Computed values

According to PET-OMat-S (machine-learned potential), the (110) face of CoPtNi3Al3 (P4mm) (film thickness 4.0 Å) has a surface energy γ of 1.74 J/m².
At the HSEsol level, the (100) face of Ag4Al5 (P-1) (film thickness 8.1 Å) (remark: doubtful: it includes the strain energy of another functional's geometry) shows a surface energy γ of 1.09 J/m².
At the HSEsol level, the (001) face of MgZr2N3 (Pnma) (film thickness 4.8 Å) (remark: doubtful: it includes the strain energy of another functional's geometry) shows a surface energy γ of 3.01 J/m².
At the r²SCAN+rVV10 level, the (101) surface of ZrMnGe2 (P4/nmm) (10.4 Å film) (remark: doubtful: it includes the strain energy of another functional's geometry) shows a surface energy γ of 1.80 J/m².
At the DFT-PBEsol level, the (010) face of InMnF3 (Ama2) (film thickness 13.5 Å) (remark: not the ground state) shows a surface energy γ of 0.11 J/m².
According to BEEF-vdW, the (010) face of ZnTe (Pmmn) (film thickness 19.8 Å) has a surface energy γ of 0.14 J/m². Experiment gives ZnTe (F-43m) a surface energy of 0.56 J/m² ((110) face, fracture energy, fracture experiments).
At the DFT-r2SCAN level, the (110) face of SnSi3C2Ge2 (Fmm2) (film thickness 7.4 Å) shows a surface energy γ of 1.04 J/m².
According to DFT-PBEsol, the (10-10) face of ScRh4Ga3 (R-3m) (film thickness 5.0 Å) has a surface energy γ of 2.01 J/m².
At the MS-PBEl level, the (100) face of YTiNbIr2 (I-4m2) (film thickness 8.6 Å) (remark: doubtful: it includes the strain energy of another functional's geometry) shows a surface energy γ of 2.02 J/m².
At the DFT-r2SCAN level, the (10-10) face of Ti3Co2Cu3 (P-62m) (film thickness 5.6 Å) shows a surface energy γ of 2.70 J/m².
According to DFT-r2SCAN, the (100) face of Pd5Ag4 (I4/mmm) (film thickness 12.6 Å) has a surface energy γ of 1.58 J/m².
According to DFT-r2SCAN, the (100) face of V7Sn (I4/mmm) (film thickness 4.3 Å) has a surface energy γ of 2.21 J/m².
At the MACE-MPA-0 (machine-learned potential) level, the (010) face of MnP-type VS (film thickness 7.9 Å) shows a surface energy γ of 1.02 J/m².
At the DFT-r2SCAN level, the (100) face of CuIn2PSe2 (I-4m2) (film thickness 4.1 Å) shows a surface energy γ of 0.44 J/m².
According to PET-MAD-S 1.6 (machine-learned potential), the (11-20) face of ScAuSi (P-6m2) (film thickness 8.4 Å) has a surface energy γ of 1.54 J/m².
At the SevenNet-l3i5 (machine-learned potential) level, the (001) surface of Cr2TeO6 (P42/mnm) (18.3 Å film) shows a surface energy γ of 1.92 J/m².
At the DFT-PBEsol level, the (10-10) face of PtPd3Te8 (P-3m1) (film thickness 7.0 Å) shows a surface energy γ of 0.47 J/m².
According to AM05, the (0001) face of Mn3N2 (R-3c) (film thickness 6.8 Å) (remark: doubtful: it includes the strain energy of another functional's geometry) has a surface energy γ of 1.10 J/m².
At the SevenNet-0 (machine-learned potential) level, the (10-10) face of HfNi3Ge2 (P63/mmc) (film thickness 3.5 Å) shows a surface energy γ of 1.51 J/m².
According to DFT (LDA), the (001) face of Zr5S2 (C2/c) (film thickness 15.9 Å) (remark: doubtful: it includes the strain energy of another functional's geometry) has a surface energy γ of 1.93 J/m².
At the DFT-r2SCAN level, the (11-20) surface of BaTaRhO6 (P312) (10.5 Å film) shows a surface energy γ of 0.63 J/m².
According to HISS, the (010) face of MgIn3Sn2 (Cmmm) (film thickness 14.3 Å) (remark: doubtful: it includes the strain energy of another functional's geometry) has a surface energy γ of 0.35 J/m².
At the DFT-PBEsol level, the (11-20) face of TiV2C2 (R-3m) (film thickness 7.3 Å) shows a surface energy γ of 3.56 J/m².
At the rev-vdW-DF2 level, the (001) face of Ti2TaGe6 (C222) (film thickness 6.7 Å) (remark: doubtful: it includes the strain energy of another functional's geometry) shows a surface energy γ of 1.69 J/m².
At the MEAM (force field) level, the (11-20) face of Co5Cu (P-6m2) (film thickness 3.7 Å) shows a surface energy γ of 2.04 J/m².
At the SevenNet-l3i5 (machine-learned potential) level, the (110) face of Hf2CuGa (Fm-3m) (film thickness 6.9 Å) shows a surface energy γ of 1.29 J/m².
According to r²SCAN+D3(BJ), the (11-20) surface of Mg2YPd4Al (R-3m) (4.5 Å film) (remark: doubtful: it includes the strain energy of another functional's geometry) has a surface energy γ of 1.45 J/m².
According to DFT-PBEsol, the (010) surface of K2HgCl4 (C2/m) (8.3 Å film) has a surface energy γ of 0.15 J/m².
According to r²SCAN+SOC, the (010) face of RbCaBrI2 (P21/m) (film thickness 6.9 Å) (remark: doubtful: it includes the strain energy of another functional's geometry) has a surface energy γ of 0.23 J/m².
According to DFT-PBEsol, the (100) face of NbNi2 (Cmcm) (film thickness 7.8 Å) has a surface energy γ of 2.73 J/m².
At the DFT-PBEsol level, the (110) surface of MnCo3Ga4 (P4/mmm) (3.9 Å film) shows a surface energy γ of 1.84 J/m².
At the PET-MAD-S 1.6 (machine-learned potential) level, the (11-20) face of Al2B2P3As (P3m1) (film thickness 7.0 Å) shows a surface energy γ of 0.49 J/m².